Calculated properties

formula; space group; system; functional; remark; result
cubic TaCoNiTi; F4̄3m, #216; -; PBEsol; -; softest optical mode frequency at q = 0 (negative if unstable) 74.08 1/cm
orthorhombic CrFeIr₂; Pmmm, #47; +2% isotropic strain within the (001) plane; PBEsol; doubtful; magnetization M 0.51 μ_B/atom
orthorhombic Ag₂CdSnSe₂Te₂; Ama2, #40; -; r2SCAN; -; formation energy -0.25 eV per atom
orthorhombic YGe₃; Cmcm, #63; +1% isotropic strain within the (100) plane; HSE06; -; "average DOS within approximately ±0.2 eV of the Fermi level 0.294 states/eV per atom; E(ε) − E(0) 1.958 meV/atom; average in-plane stress (tensile positive) 1.377 GPa"
orthorhombic MgGa₂GeN₄; Pmm2, #25; -; PBEsol; -; calculated lowest direct band-gap energy E_dir 0.985 eV
orthorhombic ordered SnS₀.₂Te₀.₈; Imm2, #44; -1.5% isotropic strain within the (100) plane; N12; -; atomic volume 30.3 Å³ per atom
monoclinic ordered CuIn₀.₅Al₀.₅O₂; P2/m, #10; P = 3 GPa; HSE06; -; calculated band gap 2.60 eV
MgC₁₂; -; freestanding sheet; PET-OMat-S (machine-learned potential); -; formation energy 0.00 eV per atom